Formula; Space group; Case; Method; Remark; Result
Ba3Sr3TiO8; C2/m; -; HSE; doubtful: two programs disagree under PBEsol; energy of mixing from Sr6TiO8 and Ba6TiO8 in the Fm-3m structure 26.72 meV/atom
LaCu2InO4; P-3m1, No. 164; -; GGA-PBEsol; -; formation energy -1.65 eV/atom
Ba2Ga3Si; P-6m2, No. 187; -; GGA-PBEsol; -; lowest optical phonon at the zone centre (negative if imaginary) -39.74 cm⁻¹
IrRh3(111) surface; Pm-3m, No. 221; 8.8 Å film; r²SCAN; -; surface energy 2.33 J/m2
W2RuNi2Si4(11-20) surface; P3m1, No. 156; 7.8 Å film; HISS; -; calculated band gap 0.00 eV
Ir2CuZn(110) surface; P4mm, No. 99; 7.7 Å film; BEEF-vdW; -; calculated band gap 0.00 eV
Ca2PtPd; P4/mmm; -; r²SCAN; -; "lattice constant a 4.921 Å; lattice constant c 3.498 Å"
Al6AsSb5; C2; Sn substituting for Sb (site 2 of 3), 1 in 20; MACE-MPA-0 (machine-learned potential); -; substitution energy 0.75 eV
Ru5Rh(10-10) surface; R32, No. 155; 6.7 Å film; r²SCAN; -; work function 4.48 eV
CaScAu4; -; (110) slab, about 10 Å thick; TM; -; work function 3.68 eV
Ta3MnRu2; -; (110) slab, about 9 Å thick, with Fe for the outermost Mn; GGA-PBEsol; doubtful; density of states within about 0.2 eV of the Fermi level 0.875 states/eV per atom
rammelsbergite (nickel diarsenide); -; (100) surface plane, 7.1 Å film; GGA-PBEsol; -; density of states within about 0.2 eV of the Fermi level 0.506 states/eV per atom